Simulation summary

## RuNO2F6 [Cmmm]
rVV10 results
total magnetic moment per atom: 0.30 Bohr magnetons per atom

## CrPbS₂ [R3̄m, #166]
DFT (r2SCAN) results
total magnetic moment per atom: 0.72 Bohr magnetons per atom

## FeO (iron(II) oxide) [P4₂/mmc, #131], lattice parameters set to CuO values
LDA+U results
total magnetic moment per atom: 2.00 Bohr magnetons per atom

## MnRh [Pm-3m], +1.6% biaxial strain in the (110) plane
HSEsol results
total magnetic moment per atom: 2.42 Bohr magnetons per atom